Simulation summary

| crystal | symmetry | case | theory | result |
|---|---|---|---|---|
| ordered Ta0.5Nb1.5O5 | P1 | sulfur substituting for oxygen (site 2 of 10), 1-in-20 replacement | DFT (r2SCAN) | lattice parameter a 3.827 angstrom; unit-cell parameter b 6.900 angstrom; cell length c 7.927 angstrom; mean distance between the dopant and the closest atom 2.281 angstrom; relative variation of the volume per atom 0.251 % |
| Ba2IrO4 (barium iridium oxide) | I4/mmm | lutetium substituting for barium, 1-in-10 replacement | DFT (r2SCAN) | lattice parameter a 3.999 angstrom; cell length c 13.14 angstrom; ⟨dNN⟩ (dopant site, 9-fold coordination) 2.523 angstrom; relative variation of the volume per atom -2.129 % |
| Sr2PtNiO6 (strontium platinum nickel oxide) | R-3 | palladium substituting for nickel, 1-in-4 replacement | DFT (r2SCAN) | lattice parameter a 5.609 angstrom; cell length c 13.16 angstrom; ⟨dNN⟩ (dopant site, 6-fold coordination) 2.019 angstrom; relative variation of the volume per atom 1.578 % |
| Ag-Zn-Al compound Ag3Zn4Al4 | P-1 | - | DFT (r2SCAN) | lattice parameter a 4.970 angstrom; unit-cell parameter b 6.243 angstrom; cell length c 6.362 angstrom |
| Ag-Al compound Ag3Al4 | R3m | gallium substituting for aluminum (site 4 of 4), 1-in-16 replacement | DFT (r2SCAN) | lattice parameter a 2.922 angstrom; cell length c 46.74 angstrom; ⟨dNN⟩ (dopant site, 12-fold coordination) 2.856 angstrom; relative variation of the volume per atom 0.156 % |
| Rb2PdF2Cl2 | Cmmm | bromine substituting for chlorine, 1-in-8 replacement | hybrid DFT (HSE06) | lattice parameter a 8.421 angstrom; unit-cell parameter b 10.75 angstrom; cell length c 4.040 angstrom; mean distance between the dopant and the closest atom 2.435 angstrom; relative variation of the volume per atom 0.773 % |
| LaYO3 | P6/mmm | F substituting for O, 1 in 18 | DFT (r2SCAN) | lattice parameter a 6.117 angstrom; cell length c 6.353 angstrom; ⟨dNN⟩ (dopant site, 4-fold coordination) 2.467 angstrom; relative variation of the volume per atom -0.052 % |
| Au-Cu compound Au5Cu | P-62m | lithium substituting for gold (next to 9 Au and 3 Cu), 1-in-30 replacement | DFT (r2SCAN) | lattice parameter a 4.949 angstrom; cell length c 4.699 angstrom; ⟨dNN⟩ (dopant site, 12-fold coordination) 2.826 angstrom; relative variation of the volume per atom -0.705 % |